First-principles data

r²SCAN+rVV10 predicts that adsorbed BF3 on Si(111):Cl with every surface Si site bearing one Cl (associative (non-dissociative) adsorption at 0.87 nm⁻²) has a shortest nonbonded B···Cl distance between adsorbate B and surface Cl of 3.50 angstrom and a largest change in B-F bond length on adsorption of 0.001 angstrom.